Simulation summary

crystal & space group & method & result \\
\hline
Zn2La4O & I4/mmm, tetragonal & DFT (r2SCAN) & density 6.18 g/cm3; E_hull (compound itself excluded from the hull) 40 meV/atom; E_coh 4.11 eV atom⁻¹; total density of states (TDOS) at EF 0.41 per eV per atom \\
OsMn & Pmma, orthorhombic & DFT (r2SCAN) & density 15.15 g/cm3; E_hull (compound itself excluded from the hull) 48 meV/atom; E_coh 5.73 eV atom⁻¹; total density of states (TDOS) at EF 0.66 per eV per atom \\
Sb2Te2S & R-3m, rhombohedral & r2SCAN+D4 & density 5.84 g/cm3; E_hull (compound itself excluded from the hull) 3 meV/atom \\
C15b Ni5Hf & - & OFR2 & density 10.95 g/cm3; total density of states (TDOS) at EF 1.09 per eV per atom \\
ReWZr & Imma, orthorhombic & DFT (r2SCAN) & density 14.23 g/cm3; E_hull (compound itself excluded from the hull) 2 meV/atom; E_coh 7.36 eV atom⁻¹; total density of states (TDOS) at EF 0.56 per eV per atom \\
Sc2SeS2 & Fddd, orthorhombic & r2SCAN+rVV10 & density 3.51 g/cm3; E_hull (compound itself excluded from the hull) 1 meV/atom; E_coh 5.58 eV atom⁻¹ \\
La3CSb & P6_3/mmc, hexagonal & DFT (r2SCAN) & density 6.63 g/cm3; E_hull (compound itself excluded from the hull) -3 meV/atom; E_coh 5.16 eV atom⁻¹; total density of states (TDOS) at EF 0.72 per eV per atom \\
CuSr2N2 & I4/mmm, tetragonal & DFT (r2SCAN) & density 4.85 g/cm3; E_hull (compound itself excluded from the hull) 42 meV/atom; E_coh 3.98 eV atom⁻¹; total density of states (TDOS) at EF 0.43 per eV per atom \\
Zn2PI & I-42d, tetragonal & DFT (r2SCAN) & density 4.67 g/cm3; E_hull (compound itself excluded from the hull) -12 meV/atom; E_coh 2.35 eV atom⁻¹ \\
InBa3 & Pnma, orthorhombic & DFT (r2SCAN) & density 4.12 g/cm3; E_coh 2.44 eV atom⁻¹; total density of states (TDOS) at EF 0.37 per eV per atom \\
V2EuK3O8 & P2_1/m, monoclinic & DFT (r2SCAN) & density 3.79 g/cm3; E_hull (compound itself excluded from the hull) -39 meV/atom; E_coh 5.31 eV atom⁻¹ \\
IrSrAs & P2_13, cubic & r2SCAN+rVV10 & density 8.52 g/cm3; E_hull (compound itself excluded from the hull) -3 meV/atom; E_coh 5.08 eV atom⁻¹; total density of states (TDOS) at EF 0.21 per eV per atom \\
Cu3V4O12 & Im-3 & DFT (r2SCAN) & density 5.28 g/cm3; E_hull (compound itself excluded from the hull) 52 meV/atom; E_coh 5.36 eV atom⁻¹; total density of states (TDOS) at EF 0.22 per eV per atom \\
TlMn2Cl6 & P-31m & r2SCAN+U+rVV10 & density 3.79 g/cm3; E_hull (compound itself excluded from the hull) 39 meV/atom \\
GaAg5 & C2/m, monoclinic & OFR2 & density 10.13 g/cm3; total density of states (TDOS) at EF 0.30 per eV per atom \\
TaInSr2O6 & I4/m, tetragonal & DFT (r2SCAN) & density 7.01 g/cm3; E_hull (compound itself excluded from the hull) 7 meV/atom; E_coh 6.07 eV atom⁻¹ \\